Simulation summary

r²SCAN gives the (100) surface of Y4Sn3 (I-43d) (another cut) a surface energy per unit area of 1.22 J/m².
r2SCAN+rVV10 predicts that CdI2-type HfS2 has a volume per atom of 22.4 Å3/atom.